Calculated properties

compound & case & functional & remark & result \\
\hline
reaction between H2SO4 and Si(OH)(OSiH3)3 in aqueous solution giving Si(OH)(OSiH3)2(OS(O)2(OH)) and SiH3(OH) & pure water as a continuum only, non-dissociated solutes at 1 mol/L & PBE0-D3(BJ)/SMD//B3LYP-D4 & checked against only a few measurements & Gibbs free energy of reaction at 25 °C 23.7 kJ mol⁻¹ \\
aq. reaction producing H2O + Si(OH)3(OOH) from H2O2 + Si(OH)4 & pure water as a continuum only, non-dissociated solutes at 1 mol/L & PBE0-D3(BJ)/SMD//B3LYP-D4 & checked against only a few measurements & Gibbs free energy of reaction at 25 °C 25.2 kJ mol⁻¹ \\
aq. reaction producing SiH3(OH) + GeH4 from H2O + SiH3(GeH3) & pure water as a continuum only, non-dissociated solutes at 1 mol/L & LC-ωPBE-D3(BJ)/SMD//B3LYP-D4 & checked against only a few measurements & Gibbs free energy of reaction at 25 °C -59.4 kJ mol⁻¹ \\
reaction between H2SO4 and In(OH)2(PH2)(H2O) in aqueous solution giving S(O)2(OH)(OIn(OH)2(H2O)) and PH3 & pure water as a continuum only, non-dissociated solutes at 1 mol/L & ωB97M-V/C-PCM//B3LYP-D4 & checked against only a few measurements & Gibbs free energy of reaction at 25 °C -38.2 kJ mol⁻¹ \\
the aqueous reaction H2O + SiH(OH)(SiH3)2 → Si(OH)2(SiH3)2 + H2 & undissociated molecules at 1 mol/L in pure water, no explicit solvent & ωB97M-V/SMD//B3LYP-D4 & checked against only a few measurements & Gibbs free energy of reaction at 25 °C -73.5 kJ mol⁻¹; electronic energy change of the reaction -62.2 kJ mol⁻¹ \\
aqueous reaction H3PO4 + Hf(NH2)3(NHHf(NH2)3) → Hf(NH2)4 + P(O)(OH)2(OHf(NH2)3) & pure water as a continuum only, non-dissociated solutes at 1 mol/L & DLPNO-CCSD(T)/CBS//B3LYP-D4 plus ωB97M-V/SMD solvation & checked against only a few measurements & Gibbs free energy of reaction at 25 °C -140.3 kJ mol⁻¹ \\
aq. reaction producing NH3 + InCl2(OH)(H2O) from H2O + InCl2(NH2)(H2O) & pure water as a continuum only, non-dissociated solutes at 1 mol/L & ωB97M-V/SMD//B3LYP-D4 & checked against only a few measurements & Gibbs free energy of reaction at 25 °C 43.0 kJ mol⁻¹; electronic energy change of the reaction 55.4 kJ mol⁻¹ \\
aq. reaction producing SiF3(OH) + H2 from HF + SiHF2(OH) & pure water as a continuum only, non-dissociated solutes at 1 mol/L & ωB97M-V/SMD//B3LYP-D4 & checked against only a few measurements; the continuum hydrates HF too weakly & Gibbs free energy of reaction at 25 °C -105.9 kJ mol⁻¹; electronic energy change of the reaction -101.8 kJ mol⁻¹ \\
aq. reaction producing SiH2F(OH) + GeH(GeH3)3 from HF + Ge(GeH3)3(SiH2OH) & pure water as a continuum only, non-dissociated solutes at 1 mol/L & DLPNO-CCSD(T)/CBS//B3LYP-D4 plus ωB97M-V/SMD solvation & checked against only a few measurements; the continuum hydrates HF too weakly & Gibbs free energy of reaction at 25 °C -118.2 kJ mol⁻¹ \\
aq. reaction producing SiF(OH)(AsH2)(SiH3) + H2 from HF + SiH(OH)(AsH2)(SiH3) & pure water as a continuum only, non-dissociated solutes at 1 mol/L & LC-ωPBE-D3(BJ)/SMD//B3LYP-D4 & checked against only a few measurements; the continuum hydrates HF too weakly & Gibbs free energy of reaction at 25 °C -107.2 kJ mol⁻¹ \\
reaction of [Si(O)(OH)2(OSiH3)]⁻ with H2O in water to give [Si(O)(OH)3]⁻ and SiH3(OH) & pure water as a continuum only, non-dissociated solutes at 1 mol/L & r2SCAN-D4/SMD//B3LYP-D4 & checked against only a few measurements & Gibbs free energy of reaction at 25 °C 7.2 kJ mol⁻¹ \\
aq. reaction producing GeHF(OH)2 + SiH4 from HF + GeH(OH)2(SiH3) & pure water as a continuum only, non-dissociated solutes at 1 mol/L & r2SCAN-D4/SMD//B3LYP-D4 & checked against only a few measurements; the continuum hydrates HF too weakly & Gibbs free energy of reaction at 25 °C -70.3 kJ mol⁻¹ \\
the aqueous reaction H3PO4 + Si(OH)3(OGe(OH)3) → P(O)(OH)2(OGe(OH)3) + Si(OH)4 & undissociated molecules at 1 mol/L in pure water, no explicit solvent & PBE0-D3(BJ)/SMD//B3LYP-D4 & checked against only a few measurements & Gibbs free energy of reaction at 25 °C 1.4 kJ mol⁻¹ \\
aq. reaction producing CH3COOH + Si(OH)3(SiH3) from CH3C(O)OOH + SiH(OH)2(SiH3) & pure water as a continuum only, non-dissociated solutes at 1 mol/L & DLPNO-CCSD(T)/CBS//B3LYP-D4 plus ωB97M-V/SMD solvation & checked against only a few measurements & Gibbs free energy of reaction at 25 °C -460.6 kJ mol⁻¹ \\
solution-phase reaction SiF3(NHSiH3) + H2SO4 → SiH3(NH2) + SiF3(OS(O)2(OH)) with water as the solvent & pure water as a continuum only, non-dissociated solutes at 1 mol/L & r2SCAN-D4/SMD//B3LYP-D4 & checked against only a few measurements & Gibbs free energy of reaction at 25 °C 14.8 kJ mol⁻¹ \\
aq. reaction producing H2O + Si(OH)2(SiH3)(OSiH3) from H2O2 + Si(OH)2(SiH3)2 & pure water as a continuum only, non-dissociated solutes at 1 mol/L & PBE0-D3(BJ)/SMD//B3LYP-D4 & checked against only a few measurements & Gibbs free energy of reaction at 25 °C -519.1 kJ mol⁻¹ \\
the aqueous reaction NH3 + Ta(O)(OH)2(OTa(O)(OH)2) → Ta(O)(OH)2(NH2) + Ta(O)(OH)3 & undissociated molecules at 1 mol/L in pure water, no explicit solvent & ωB97M-V/SMD//B3LYP-D4 & checked against only a few measurements & Gibbs free energy of reaction at 25 °C 62.9 kJ mol⁻¹; electronic energy change of the reaction 65.6 kJ mol⁻¹ \\
reaction between H3PO4 and InCl2(PH2)(H2O) in aqueous solution giving P(O)(OH)2(OInCl2(H2O)) and PH3 & pure water as a continuum only, non-dissociated solutes at 1 mol/L & LC-ωPBE-D3(BJ)/SMD//B3LYP-D4 & checked against only a few measurements & Gibbs free energy of reaction at 25 °C -14.6 kJ mol⁻¹ \\
H2O2 + Si(OH)3(OSiF(OH)2) → SiF(OH)2(OOH) + Si(OH)4 (in water) & pure water as a continuum only, non-dissociated solutes at 1 mol/L & LC-ωPBE-D3(BJ)/SMD//B3LYP-D4 & checked against only a few measurements & Gibbs free energy of reaction at 25 °C 36.5 kJ mol⁻¹ \\
aq. reaction producing Si(OH)2(NH2)(SiH3) + H2O from SiH(OH)(NH2)(SiH3) + H2O2 & pure water as a continuum only, non-dissociated solutes at 1 mol/L & ωB97M-V/SMD//B3LYP-D4 & checked against only a few measurements & Gibbs free energy of reaction at 25 °C -443.8 kJ mol⁻¹; electronic energy change of the reaction -461.9 kJ mol⁻¹ \\
aqueous reaction H6F2O4Si4 (SMILES F[Si]1(F)O[SiH2]O[SiH2]O[SiH2]O1) + H2O → SiF2(OH)(OSiH2OSiH2OSiH2OH) & pure water as a continuum only, non-dissociated solutes at 1 mol/L & ωB97M-V/C-PCM//B3LYP-D4 & checked against only a few measurements & Gibbs free energy of reaction at 25 °C 27.1 kJ mol⁻¹ \\
aq. reaction producing H2O + GeH(OH)2(SiH3) from H2O2 + GeH2(OH)(SiH3) & pure water as a continuum only, non-dissociated solutes at 1 mol/L & DLPNO-CCSD(T)/CBS//B3LYP-D4 plus ωB97M-V/SMD solvation & checked against only a few measurements & Gibbs free energy of reaction at 25 °C -385.5 kJ mol⁻¹ \\
aqueous reaction HF + H6N2O2Si2 (SMILES O[Si]1(O)N[SiH2]N1) → SiF(OH)2(NHSiH2NH2) & pure water as a continuum only, non-dissociated solutes at 1 mol/L & r2SCAN-D4/SMD//B3LYP-D4 & checked against only a few measurements; the continuum hydrates HF too weakly & Gibbs free energy of reaction at 25 °C -137.2 kJ mol⁻¹ \\
aq. reaction producing Si(OH)4 + SiH4 from H2O + Si(OH)3(SiH3) & pure water as a continuum only, non-dissociated solutes at 1 mol/L & ωB97M-V/SMD//B3LYP-D4 & checked against only a few measurements & Gibbs free energy of reaction at 25 °C -129.6 kJ mol⁻¹; electronic energy change of the reaction -115.5 kJ mol⁻¹ \\